First-principles data

PET-OMat-S (machine-learned potential) predicts that SnVS4 [C2/m, No. 12] (remark: doubtful: it includes the strain energy of another functional's geometry) has a ΔH_f of -0.50 eV per atom.

vdW-DF-cx predicts that CdHgS2 [P3m1] (remark: doubtful: it includes the strain energy of another functional's geometry) has a ΔH_f of -0.41 eV per atom.

DFT-PBEsol gives GeSi2C2Sn [I-4m2, No. 119] a ΔH_f of 0.44 eV per atom.

DFT (LDA) gives ThTe3 [P21/m] (remark: doubtful: it includes the strain energy of another functional's geometry) a ΔH_f of -0.91 eV per atom.

PET-OMAD-S (machine-learned potential) gives Hg2CdTe3 [P3m1, No. 156] a ΔH_f of -0.21 eV per atom.

SCAN gives La2Be3As4 [P-6m2, No. 187] (remark: doubtful: it includes the strain energy of another functional's geometry) a ΔH_f of -0.72 eV per atom.

DFT-PBE predicts that SnSi [P63mc, No. 186] has a ΔH_f of 0.16 eV per atom.

vdW-DF-C09 gives Sn3Ca4Sr4Ge [Pm, No. 6] a ΔH_f of -0.80 eV per atom.

DFT-PBE predicts that Nb3TaAs3P [P1, No. 1] has a ΔH_f of -0.73 eV per atom.

DFT-PBEsol predicts that MnSbSe2I [C2/m, No. 12] has a ΔH_f of -0.37 eV per atom.

DFT-PBE gives wurtzite InN (remark: doubtful: it includes the strain energy of another functional's geometry) a ΔH_f of 0.11 eV per atom. As measured, it has a formation enthalpy of -4.8 kcal/mol (298 K).

DFT-PBE predicts that In4Sc3Y5N12 [I-4m2, No. 119] (remark: doubtful: it includes the strain energy of another functional's geometry) has a ΔH_f of -1.09 eV per atom.

PBE+D3(BJ) gives MoW3Se4S4 [Pm, No. 6] a ΔH_f of -0.79 eV per atom.

DFT (LDA) gives ReMo [R-3m, No. 166] (remark: doubtful: it includes the strain energy of another functional's geometry) a ΔH_f of 0.25 eV per atom.

PBE+D3(BJ) predicts that W2Ta2Se7Te [Cm, No. 8] has a ΔH_f of -0.61 eV per atom.

DFT-PBE gives NiPdCo [P3m1, No. 156] a ΔH_f of 0.07 eV per atom.